DFT results

Within PET-OMat-S (machine-learned potential), Ga2Al2AsSb3 (No. 156) is found to have a C44 of 24.04 GPa, a Voigt-Reuss-Hill Poisson ratio ν_VRH of 0.254, a Vickers hardness HV from an empirical formula of 4.282 GPa, a vL (polycrystal) of 4.330 km/s, a speed of sound (shear waves, polycrystal) of 2.486 km/s and a Debye characteristic temperature from elastic data of 268.6 K.
Zn2Pb3Te5 (No. 119) was studied in B3PW91, where its calculated band gap equals 1.11 eV.
TiRuAl2 (No. 216) (+1.2% (001) biaxial strain) was studied in GGA-PBEsol, where its strain-induced change in total energy equals 1.103 meV/atom and its direction-averaged in-plane stress σip (positive for tension) equals 1.090 GPa.
Within PBEsol+SOC, LaCuPdAu (No. 47) is found to have a DOS near EF (about ±0.2 eV) of 0.590 states/eV per atom and an average Fermi velocity of 4.284 10⁵ m/s.
Within r²SCAN, Mo2SiC (Imm2) (remark: without LO-TO splitting) is found to have a maximum zone-center phonon frequency (no LO-TO splitting) of 545 cm⁻¹.
Within PBEsol+DMFT, VGeAs (I4mm) (on the lattice of NbGeAs) is found to have a calculated band gap of 0.00 eV.
Sn2Si5C (Cmm2) was studied in PET-OMat-S (machine-learned potential), where its ΔHf equals 0.33 eV per atom.
Within HSE06+D3(BJ), WNb3SSe7 (P3m1) (remark: doubtful: it includes the strain energy of another functional's geometry) is found to have a ΔHf of -0.89 eV per atom.